DFT (r2SCAN) run on amorphous In-Ga oxide (In:Ga = 1:1), O atom (bonded to 3 In and 1 Ga; 2.97 Å from the defect) at interstitial H (charge -1; as H on metal; nearest metals Ga at 1.6 Å, Ga at 2.0 Å, Ga at 2.8 Å, In at 3.2 Å and In at 3.2 Å) (remark: not checked against measurements; a learned potential made the glass; usually not the lowest form at this charge; without the cell's charged background, about 0.2 eV higher per unit of positive charge; with the core hole its sign may differ) finished: initial-state O 1s binding-energy shift (relative to its element's mean in the defect-free film) = -0.36 eV, initial-state O 1s binding-energy shift (relative to the same atom without the defect) = -0.04 eV